DFT results

When monoclinic Nb₂RhIrGe₂ in Pm, no. 6 is calculated with r2SCAN meta-GGA, the shear modulus is 80.3 GPa, the E is 212 GPa, the Poisson's ratio is 0.32, the calculated density is 9.81 g/cm3, the B is 197 GPa and the universal anisotropic index is 0.30. When Y3MnAu5 in R-3 is calculated with r2SCAN meta-GGA, the shear modulus is 28.6 GPa, the E is 78.3 GPa, the Poisson's ratio is 0.37, the calculated density is 11.4 g/cm3, the B is 99.4 GPa and the universal anisotropic index is 0.09. When tetragonal LaAgGa₃ in I-4m2, no. 119 is calculated with r2SCAN meta-GGA, the shear modulus is 45.3 GPa, the E is 115 GPa, the Poisson's ratio is 0.27, the calculated density is 7.41 g/cm3, the B is 81.4 GPa and the universal anisotropic index is 0.11. When tetragonal SrMg₃SiN₄ in I4₁/a, no. 88 is calculated with r2SCAN meta-GGA, the shear modulus is 81.2 GPa, the E is 201 GPa, the Poisson's ratio is 0.24, the calculated density is 3.62 g/cm3, the B is 129 GPa and the universal anisotropic index is 0.09. We ran r2SCAN meta-GGA on KN3O4 in P21/c and found that its shear modulus is 8.7 GPa, its E is 22.6 GPa, its Poisson's ratio is 0.30, its calculated density is 2.24 g/cm3, its B is 18.2 GPa and its universal anisotropic index is 1.2. Experimentally, it has a density of 2.201 g/cm³. We ran r2SCAN meta-GGA on hexagonal Pt₂SnSb in P-6m2, no. 187 and found that its shear modulus is 43.6 GPa, its E is 119 GPa, its Poisson's ratio is 0.36, its calculated density is 12.7 g/cm3, its B is 143 GPa and its universal anisotropic index is 0.63. When Ti4AgGa5 in P4/mmm is calculated with r2SCAN meta-GGA, the shear modulus is 60.2 GPa, the E is 155 GPa, the Poisson's ratio is 0.29, the calculated density is 6.88 g/cm3, the B is 121 GPa and the universal anisotropic index is 0.35. We ran r²SCAN+rVV10 on monoclinic C₁₆H₁₀AuN₆NaS₆ in P2₁/c, no. 14 and found that its shear modulus is 4.9 GPa, its E is 13.3 GPa, its Poisson's ratio is 0.34, its calculated density is 2.20 g/cm3, its B is 12.4 GPa and its universal anisotropic index is 3.2. When monoclinic Ti₆CS₂ in C2/m, no. 12 is calculated with r2SCAN meta-GGA, the shear modulus is 89.2 GPa, the E is 226 GPa, the Poisson's ratio is 0.26, the calculated density is 4.86 g/cm3, the B is 158 GPa and the universal anisotropic index is 0.71. When monoclinic Ca₃N₂ in C2/m, no. 12 is calculated with r2SCAN meta-GGA, the shear modulus is 35.0 GPa, the E is 90.8 GPa, the Poisson's ratio is 0.30, the calculated density is 2.88 g/cm3, the B is 74.7 GPa and the universal anisotropic index is 1.3. Experiment gives Ca3N2 (γ) a density of 2.63 g/cm³ (X-ray). We ran r2SCAN meta-GGA on orthorhombic PrCr₂B₆ in Immm, no. 71 and found that its shear modulus is 186 GPa, its E is 426 GPa, its Poisson's ratio is 0.15, its calculated density is 5.94 g/cm3, its B is 199 GPa and its universal anisotropic index is 0.17. We ran r2SCAN meta-GGA on orthorhombic Ti₃PN in Cmcm, no. 63 and found that its shear modulus is 124 GPa, its E is 309 GPa, its Poisson's ratio is 0.24, its calculated density is 4.98 g/cm3, its B is 200 GPa and its universal anisotropic index is 0.37.